When GaSe (phase not stated) is measured, the ionisation energy is 5.4 eV. At the PBE+D3(BJ) level, a two-dimensional crystal of γ-gallium(II) selenide (2-layer-thick film) shows an ionisation energy of 5.5 eV.
At the DFT (r2SCAN) level, a neutral Si vacancy in stishovite (SiO2) in P42/mnm (under -3.6% of biaxial strain in the (001) plane, 24-atom cell) shows a net μ_spin per cell of 3.967 Bohr magnetons and a largest single-site spin moment (m_max) of 0.566 Bohr magnetons.